Simulation summary

r2SCAN run on monoclinic PtSe6SnTi in Cm, #8, free-standing 2D crystal, 1L finished: IP = 5.62 eV